Simulation summary

- ordered Ga0.4Al0.6As [Cm, #8]: HSE06@PBE calculated largest energy gap near the Fermi level 1.782 eV, calculated highest occupied to lowest unoccupied eigenvalue gap 1.782 eV
- Ti2ZrSSe5 [P3m1, #156], neutral sulfur vacancy, 36 atoms/cell: PBE+D3(BJ) average DOS within approximately ±0.4 eV of the Fermi level 0.367 states/eV per atom
- LiAsF6 [R-3, #148], neutral fluorine self-interstitial, 32 atoms/cell: PBEsol net spin magnetization integrated over the cell 1 Bohr magnetons, maximum atom-resolved spin moment 0.704 Bohr magnetons
- (10-10)-oriented cinnabar-type HgTe surface, 15.1 Å thick film: HSE06@PBE E_vac − E_CBM 4.14 eV [observed: HgTe (F-43m): electron affinity = 5.5 eV]
- rutile (TiO2), (001) slab, 7.4 Å thick film: PBEsol average nearest-neighbor distance ⟨dNN⟩ 1.866 Å, separation of the film's two opposite outermost atomic planes 5.904 Å, shortest interatomic distance 1.802 Å
- InAl3P2As2 [Pm, #6], substitutional silicon impurity at the phosphorus site (next to 3 Al and 1 In), +2.4% biaxial strain in the (001) plane ({0001} of the parent hexagonal lattice), 1 in 8 substituted: PBE (remark: doubtful: the moment doesn't fit the electron count, so bands are partly filled on this k-mesh) net spin magnetization integrated over the cell 0.554 Bohr magnetons, maximum atom-resolved spin moment 0.060 Bohr magnetons
- (110)-oriented TiSi surface [Fm-3m, #225], 5.3 Å thick film: PBEsol average DOS within approximately ±0.2 eV of the Fermi level 0.815 states/eV per atom
- (110)-oriented zinc blende GaN surface, 11.1 Å thick film: HSE06@PBE E_vac − E_CBM 3.84 eV [observed: GaN (P63mc): electron affinity = 4.1 eV (n-type)]
- (11-20)-oriented TaMoCN surface [P3m1, #156], 4.4 Å thick film: r2SCAN average DOS within approximately ±0.2 eV of the Fermi level 0.361 states/eV per atom
- hexagonal GaS, two-dimensional structure, 2-layer stack: PET-OMat-S+D3(BJ) (machine-learned potential) cleaving energy 0.30 J/m²
- (001)-oriented MnP-type PtGe surface [Pnma, #62], 12.3 Å thick film: LDA (remark: doubtful) average DOS within approximately ±0.2 eV of the Fermi level 0.374 states/eV per atom
- MoSeTe, two-dimensional structure: rSCAN (remark: doubtful) E_vac − E_CBM 3.68 eV